With DFT-HSE06, we obtain for a C atom (bonded to 1 O at 1.44 Å and 3 Si at 1.92 to 1.95 Å; 0.7 Å into the 4H-SiC from the interface at the C face (000-1) of 4H-SiC) in a stack of nitrided SiO2 on the polar faces of 4H-SiC (remark: one small model of the interface) an intrinsic-atomic-orbital (IAO) charge of C (ground state) of -0.54 e.
Calculations on the gas-phase dissociative electron attachment e⁻ + MoOCl(OEt) → MoCl(OEt)⁻ + O with PBE0-D3(BJ)//ωB97X-D3(BJ) (remark: not checked against measurements) yield a thermochemical threshold energy at 0 K of 5.06 eV.
Calculations on intact adsorbed SiMe3Cl on bare C54-TiSi2(001) (coverage 0.64 per nm²) with r2SCAN on r2SCAN+rVV10 geometries (remark: the thin slab distorts; the surface is metastable, as it has a lower form; at best metastable, as a reacted form is lower) yield a work function with the adsorbate of 3.08 eV.
Calculations on a Si dopant on a Zr site (Si_Zr) in baddeleyite (ZrO2) (charge +1, spin 1/2, about C1 symmetry, nucleus: O with 1 Si at 1.62 Å and 2 Zr at 2.17 to 2.19 Å, 2.73 Å from the atom with the most spin) with PBEsol on HSE06 geometries yield an isotropic ¹⁷O hyperfine coupling a of -4.73 MHz, an axial ¹⁷O hyperfine coupling b (A∥ = a + 2b) of -3.62 MHz, a quadrupole coupling eQVzz/h of ¹⁷O of -2.47 MHz and a net spin on the atom (in its Voronoi cell) of 0.021 electrons.
Calculations on a surface Si atom (bonded to 3 Si, and to Hf of the adsorbate; 0.2 Å below the adsorbate-free surface's top heavy atom; one of 2 alike) beside intact adsorbed HfI4 on pristine p(2×2)-reconstructed Si(100) with buckled dimers (surface coverage 0.85 nm⁻²) with r2SCAN+rVV10 yield a shortest bond length Si-Si of 2.34 Å, a longest bond length Si-Si of 2.42 Å and a bond length Si-Hf (to the adsorbate) of 2.69 Å.
Calculations on one H2O molecule in hydrogen-containing amorphous carbon (36 at.% H, cell formula C96H54) (most stable site in a single supercell, center 2.15 Å from the nearest unperturbed host atom, shortest guest–host distance d(H–C) = 2.06 Å, static) with r2SCAN+rVV10 (remark: the glass is a bond-switching model; for the intact gas, which may also react with the glass) yield a Bader charge of the molecule of -0.04 e, a longest bond length in the molecule of 0.975 Å, a largest displacement of an atom of the glass of 0.08 Å and a strain energy of the glass of 0.03 eV.
Calculations on Se on O's site in beta-Ga2O3 in C2/m (in its lowest form at each charge) with DFT-HSE06 (remark: not checked against measurements) yield a transition level above the valence band top at a hydrostatic volume change of -1.5% (+2/0) of 1.712 eV, a transition level above the valence band top at a hydrostatic volume change of +1.5% (+2/0) of 1.687 eV, a transition level above the valence band top at -2% biaxial strain in the (001) plane (+2/0) of 1.734 eV, a transition level above the valence band top at +2% biaxial strain in the (001) plane (+2/0) of 1.574 eV, a transition level above the valence band top at -1% strain under uniaxial stress along [100] (+2/0) of 1.719 eV and a transition level above the valence band top at +1% strain under uniaxial stress along [100] (+2/0) of 1.675 eV.
Calculations on SrTl in Pm-3m, #221 (geometry optimized at the r²SCAN level) with r2SCAN + Boltzmann transport with a constant mean free path (remark: not checked against measurements) yield a transverse orbital magnetoresistance Δρ/ρ (averaged over three axes, with field times mean free path at 100 T nm) of 1.2 %, a transverse orbital magnetoresistance Δρ/ρ (averaged over three axes, with field times mean free path at 1000 T nm) of 27 %, a longitudinal orbital magnetoresistance Δρ/ρ (averaged over three axes, with field times mean free path at 100 T nm) of 0.23 % and a longitudinal orbital magnetoresistance Δρ/ρ (averaged over three axes, with field times mean free path at 1000 T nm) of 3.4 %.
Calculations on SiHCl3 adsorbed on dried amorphous SiO2, with strained, exposed Si and 1.4 free OH per nm² (coverage 0.69 per nm², intact) with RPBE-D3//r2SCAN+rVV10 (remark: the same calculation in r2SCAN+rVV10 missed its lab check; one small patch, and a learned potential made the glass; the surface is metastable, as it has a lower form; at best metastable, as a reacted form is lower in r2SCAN+rVV10) yield an adsorption energy (negative if bound) of -0.51 eV.
With ωB97M-V//ωB97X-D3(BJ), we obtain for the gas-phase ion-pair formation e⁻ + InMeCl → InMe⁺ + Cl⁻ + e⁻ (remark: not checked against measurements) a thermochemical threshold energy at 0 K of 6.59 eV.
Calculations on a Si dangling bond (backed by two Ge and one O) with Al in place of the Si near the interface of HfO2/SiO2 on Si0.75Ge0.25(001) strained to Si (0.4 Å into the Si0.75Ge0.25 from interface 4, the lower (001) face of Si0.75Ge0.25 against SiO2) with HISS (remark: one site in one model; a hybrid's energy for a metal is a doubtful reference; not checked against measurements) yield a passivation reaction energy (negative if exothermic) exchanging atoms with fcc Al and Si (Fermi level at mid-gap of Si0.75Ge0.25) of -0.81 eV.
Calculations on Al substituting for Sc at the Σ5 (310)[001] symmetric tilt grain boundary in L12 Al3Sc (solute concentration per unit boundary area: 0.95 nm⁻²) with RPBE (remark: not checked against measurements) yield a segregation energy from the same sort of site in bulk Al3Sc (negative if bound) (most stable site) of -0.78 eV.